Computed values

Within r²SCAN+rVV10 on rescaled rev-vdW-DF2 geometries, Si in place of one N atom 4.8 Å below the N-terminated ε-TaN(10-11) surface (remark: the same calculation in rev-vdW-DF2 missed its lab check on pure metals) is found to have a substitution energy (Si taken from solid Si, N returned to gaseous NH3 minus 3/2 H2) of 5.92 eV. the reaction Ru(chd)* → Ru* + chd* on Ru(0001) precovered with 1.9 C6H6 per nm² (1.59 nm² cell, chd: 1,3-cyclohexadiene) was studied in RPBE//rev-vdW-DF2 (remark: the saddle is mainly another motion than the bond's breaking), where its ETS − EIS, with the adsorbed reactant as initial state equals 2.98 eV and its activation energy of the reverse reaction from the separately adsorbed products equals 1.55 eV. Within rev-vdW-DF2, an adlayer of NH2 on Rh(111) (1.01 nm² cell) (remark: the surface itself rearranges; at best metastable in rev-vdW-DF2; a forced packing, past saturation; lies above a mixture of thinner and denser layers in rev-vdW-DF2) is found to have a work function for an areal density of 13.9 adsorbates per nm² of 2.99 eV and a mean Bader charge per adsorbate at 13.9 per nm² of -0.30 e. the reaction SiH2F2* → SiH2F* + F* on Ir(211) was studied in harmonic transition-state theory on r²SCAN+rVV10//rev-vdW-DF2 (remark: the same calculation in rev-vdW-DF2 missed its lab check on barriers; a pose with a barely broken bond is lower; it probably has a faster way to split), where its log10 of the reverse reaction rate per site in s⁻¹ at unit coverages and 300 °C equals 5.2. A primary knock-on oxygen atom in SiO2 (α-quartz structure, bonded to 2 Si, 180-atom cell at 0 K, kicked along [-0.37 -0.63 1 -0.83], 23° from pointing at a bonded neighbour, on a line that passes 0.6 Å from the Si atom 1.5 Å ahead, one trajectory after a recoil of 35.7 eV) was studied in r²SCAN molecular dynamics, where its PKA displacement at t = 313.09 fs equals 2.17 angstrom. Within harmonic transition-state theory on r²SCAN+rVV10//rev-vdW-DF2, the surface reaction acac(ads) → CH3C(O)CHC(CH2)O(ads) + H(ads) on Mo(111) (acac: acetylacetonate) (remark: the same calculation in rev-vdW-DF2 missed its lab check on barriers) is found to have a log10 kf(200 °C) in s⁻¹ of 10.2, a log10 kf(300 °C) in s⁻¹ of 10.6, a log10 kf(400 °C) in s⁻¹ of 10.9 and a log10 of the reverse reaction rate per site in s⁻¹ at unit coverages and 300 °C of 5.1. Within r²SCAN+rVV10, a free-standing (211) film of 5 cation layers cut from antipolar orthorhombic (Pbca) Hf0.5Zr0.5O2 (indexed on a 10.0 × 5.2 × 5.1 Å cell, Hf and Zr in alternate planes, with 4 H2O taken up on each face per 90 Å² cell) (remark: not checked against measurements; sensitive to the arrangement of H) is found to have an average bond length d_avg in cation layer 1 counted from the side where the vacuum level is higher of 2.142 angstrom, an average bond length d_avg in cation layer 2 counted from the side where the vacuum level is higher of 2.142 angstrom, an average bond length d_avg in cation layer 3 counted from the side where the vacuum level is higher of 2.141 angstrom, an average bond length d_avg in cation layer 4 counted from the side where the vacuum level is higher of 2.141 angstrom and an average bond length d_avg in cation layer 5 counted from the side where the vacuum level is higher of 2.142 angstrom. interstitial O2 in a-InGaZnO with In:Ga:Zn = 3:1:2 (at a site beside a void where it rests at charge 0 as a triplet O2 molecule, with O bonded to Zn at 2.45 Å, and O bonded to no metal) was studied in HISS (remark: a learned potential made the glass; not checked against measurements, and a related check on crystals missed; one site in one model; includes a lasting rearrangement of the glass), where its U_eff equals -0.47 eV. Within B3LYP-D4/C-PCM with 12 explicit outer waters, the aqueous species NbOCl2(OH)2(H2O)⁻ (octahedral, singlet) is found to have an average Nb–Cl bond length of 2.508 angstrom, an average Nb=O bond length of 1.741 angstrom, an average niobium–hydroxide bond distance of 1.958 angstrom, a Nb–water bond distance (avg.) of 2.407 angstrom, a number of solute–H···OH₂ hydrogen bonds to the outer waters of 4 and a number of hydrogen bonds accepted from outer-sphere water molecules of 7. Within r2SCAN meta-GGA, Sc/Ta co-substituted Pca2₁ Hf0.5Zr0.5O2 (Sc on 3.12% of cation sites, Ta on 3.12% of cation sites) (stress-free, one quasi-random Hf15Zr15ScTaO64 cell) (remark: not checked against measurements) is found to have a direction-averaged optical permittivity of 4.90. V_O in amorphous Ga-Zn-O (Ga:Zn = 1:1 at. ratio) (mean over 3 sites with 3 Ga around the O site, Fermi level at the conduction band minimum, against ½O2) was studied in HSE06 hybrid DFT (remark: a learned potential made the glass; not checked against measurements), where its E_form, charge state 0 equals 4.04 eV. Hf0.5Zr0.5O2, tetragonal, S.G. P42/nmc, 18.8% of cation sites occupied by Sn (stress-free, one quasi-random Hf13Zr13Sn6O64 cell) was studied in HSE06 on r²SCAN+rVV10 geometries (remark: not checked against measurements), where its calculated energy band gap (counting any defect levels) equals 5.45 eV.